Calculated properties

Q: What does r2SCAN+D3(BJ)-ATM give for a neutral As interstitial (As$_{\mathrm{i}}$) in In$_{5}$NAs$_{4}$ (space group I$\bar{4}$) (30-atom host supercell)?
A: The computed E$_{gap}$ (HOMO-LUMO) is 0.000 eV.

Q: What does PBEsol give for GdFeO3-type BiRhO$_{3}$?
A: The atomic volume is 12.0 Å³ per atom.